Vacancy-mediated hafnium diffusion in hexagonal TiB2 (space group P6/mmm, #191) (substitutional on the Ti site, paired with V_Ti) was studied in PBEsol on r2SCAN geometries (remark: not checked against measurements; may not be converged with the cell's size), where its impurity–vacancy binding energy (positive if attractive) equals 0.04 eV. Within PBEsol on r2SCAN geometries, vacancy-mediated silver diffusion in orthorhombic TiSi (space group Pnma, #62) (Si-site substitution plus Si vacancy, b < c < a cell convention) (remark: not checked against measurements) is found to have an impurity–vacancy binding energy (positive if attractive) of 0.03 eV. Within DFT-r2SCAN, vacancy-mediated potassium diffusion in orthorhombic Ni2Si (space group Pnma, #62) (Ni-site species + V_Ni pair, cell setting with b < a < c) (remark: not checked against measurements; the host rearranges differently round the pair and the lone vacancy; in the lowest pair an atom of Si has filled the Ni vacancy and left its own site empty) is found to have an impurity–vacancy binding energy (positive if attractive) of 0.94 eV. Within DFT-r2SCAN, vacancy-mediated osmium diffusion in hexagonal Ta2AlC (space group P63/mmc, #194) (substitutional on the Al site, paired with V_Al) (remark: not checked against measurements; the host rearranges differently round the pair and the lone vacancy) is found to have an impurity–vacancy binding energy (positive if attractive) of 0.12 eV. Vacancy-mediated silicon diffusion in trigonal Ni2Al3 (space group P-3m1, #164) (substitutional on the Ni site, paired with V_Ni) was studied in RPBE on r2SCAN geometries (remark: not checked against measurements), where its impurity–vacancy binding energy (positive if attractive) equals 0.21 eV. Vacancy-mediated tin diffusion in hexagonal TaN (space group P-62m, #189) (substitutional on the Ta site, paired with V_Ta) was studied in optB86b-vdW on r2SCAN geometries (remark: not checked against measurements; may not be converged with the cell's size), where its impurity–vacancy binding energy (positive if attractive) equals -0.13 eV. Rh migration by the vacancy mechanism in HfN (space group Fm-3m) (on Hf's site, paired with a vacancy of Hf) was studied in DFT-r2SCAN (remark: not checked against measurements), where its impurity–vacancy binding energy (positive if attractive) equals -0.11 eV. Within optB86b-vdW on r2SCAN geometries, Y migration by the vacancy mechanism in WSi2 (space group I4/mmm) (on W's site, paired with a vacancy of W) (remark: not checked against measurements; may not be converged with the cell's size) is found to have an impurity–vacancy binding energy (positive if attractive) of 0.26 eV. Ge migration by the vacancy mechanism in VN (space group P-6m2) (on V's site, paired with a vacancy of V) was studied in PBEsol on r2SCAN geometries (remark: not checked against measurements; a structure wasn't relaxed in its final electronic state), where its impurity–vacancy binding energy (positive if attractive) equals 0.37 eV. Vacancy-mediated cobalt diffusion in orthorhombic TiSi2 (space group Cmcm, #63) (on the Si site, paired with a V_Si, axes a < c < b) was studied in optB86b-vdW on r2SCAN geometries (remark: not checked against measurements), where its impurity–vacancy binding energy (positive if attractive) equals -0.17 eV. Within RPBE on r2SCAN geometries, vacancy-mediated magnesium diffusion in orthorhombic RhSi (space group Pnma, #62) (Si-site species + V_Si pair, cell setting with b < a < c) (remark: not checked against measurements) is found to have an impurity–vacancy binding energy (positive if attractive) of 0.26 eV. Within PBEsol on r2SCAN geometries, vacancy-mediated osmium diffusion in cubic RuSi (space group Pm-3m, #221) (begun from Os on an Si site and an Si vacancy, lowest pair configuration with Os relocated to an Ru site) (remark: not checked against measurements; may not be converged with the cell's size; the host rearranges differently round the pair and the lone vacancy) is found to have an impurity–vacancy binding energy (positive if attractive) of 0.60 eV.